First-principles data

crystal	system	theory	force on Si at 5.14 fs (positive back toward the surface) [eV/Å]	force on Si at 10.62 fs (positive back toward the surface) [eV/Å]	force on Si at 15.57 fs (positive back toward the surface) [eV/Å]	force on Si at 22.27 fs (positive back toward the surface) [eV/Å]	force on Si at 30.32 fs (positive back toward the surface) [eV/Å]	force on Si at 37.8 fs (positive back toward the surface) [eV/Å]
Si(111), with one CH3 on each top Si atom	recoil ejection of Si from the surface, kick along the outward normal to the Si atom, which has 4 Si-Si bonds to the surface and lies 3.09 Å below the highest atom, 1.15 nm² cell at 0 K, one trajectory after a recoil of 16.5 eV	r2SCAN molecular dynamics	4.06	4.37	5.09	6.20	3.83	3.53